First-principles data

Q: What does r²SCAN+rVV10//rev-vdW-DF2 give for Co(CH2CHCH2)(CO) adspecies on the Si termination of CoSi2(111) (remark: the same calculation in rev-vdW-DF2 missed its lab check)?
A: The formation energy referenced to solid Co and gas-phase CH4, H2O and H2 is 3.80 eV.